hydroxylated α-cristobalite SiO2(101) with 4.9 single silanols per nm², reaction O-Cu(dmap)* + H2O → O-Cu(OH)* + Hdmap (co-reactant's ligand exchange; following O-H* + Cu(dmap)2 → O-Cu(dmap)* + Hdmap; the grafted Cu is bonded to one O and one OH of the surface; dmap = 1-dimethylamino-2-propoxo), surface cell area 1.63 nm² by r²SCAN+rVV10 (remark: the reference surface relaxed to a lower form) → H-O distance at the transition state (a bond that the reaction forms) 1.41 Å, Cu-O distance at the transition state (a bond that the reaction forms) 1.99 Å, O-H distance at the transition state (a bond that the reaction breaks) 1.07 Å, Cu-O distance at the transition state (a bond that the reaction breaks) 2.31 Å, Cu-N distance at the transition state (a bond that the reaction breaks) 2.01 Å, lower bound on the transition state's imaginary frequency 215 cm-1
bare Co(0001), reaction OMe* + H* → MeOH (ligand's removal by adsorbed hydrogen; following MeOH → OMe* + H*), 0.84 nm² cell by r²SCAN+rVV10 → H-O distance at the transition state (a bond that the reaction forms) 1.22 Å, H-Co distance at the transition state (a bond that the reaction breaks, shortest of 3) 1.89 Å, H-Co distance at the transition state (a bond that the reaction breaks, longest of 3) 3.97 Å, O-Co distance at the transition state (a bond that the reaction breaks, shortest of 3) 2.15 Å, O-Co distance at the transition state (a bond that the reaction breaks, longest of 3) 2.17 Å, lower bound on the transition state's imaginary frequency 1157 cm-1